crystal	case	functional	remark	result
zb-ZnS(110) with one H2S per outermost Zn, 1/3 dissociated into SH + H	In atom (in C2H6In; bonded to 2 C, and to 2 S of the surface) of the adsorbed product of the step S-H* + InMe3 → S-InMe2* + CH4, coverage = 0.82/nm2	r2SCAN ΔSCF on r2SCAN+rVV10 geometries	not checked against measurements; the surface is metastable, as it has a lower form; the product may have lower forms	binding-energy shift ΔE_B of the In 3d5/2 peak from In with 3 C neighbours in trimethylindium vapour -1.07 eV; initial-state In 3d5/2 binding-energy shift with respect to In bonded to 3 C in the gas-phase InMe3 molecule 0.47 eV; core-hole screening contribution to the In 3d5/2 BE shift, referenced to In bonded to 3 C in gaseous TMI -1.54 eV
hydroxylated (111)-oriented slab of bixbyite In2O3 with 3.4 bridged OH groups per nm²	surface In atom (bonded to 5 O, and to O of the adsorbate; 1.4 Å below the adsorbate-free surface's top heavy atom; one of 2 alike) beside the adsorbed product of the step OH* + HCOOH → O2CH* + H2O, coverage = 0.56/nm2	PBEsol ΔSCF on r2SCAN+rVV10 geometries	the product may have lower forms	In 3d5/2 relative binding energy (substrate line set to zero) 0.15 eV